Simulation summary

Nb2VNiO8 [No. 8] by PBE+U -> magnetization M 0.1 Bohr magnetons per atom
SnIrO4 [No. 65], (100) biaxial strain, ε = +2% by PBE -> D(E) averaged from about 0.2 eV below to about 0.2 eV above E_F 0.471 states/eV per atom, near-E_F spin polarization -10.90 %, largest single-site spin moment (m_max) 0.331 μB, strain energy 14.03 meV/atom, mean in-plane stress σ_∥ (positive = tensile) 9.338 GPa
HgCdSTe [R3m] by SevenNet-0 (machine-learned potential) (remark: without LO-TO splitting) -> highest-frequency Γ mode without LO–TO splitting 227 1/cm
MgZn3O4 [Cm], +1% uniaxial strain along [001], other dimensions held by PBEsol -> average electron effective mass 0.20 m_0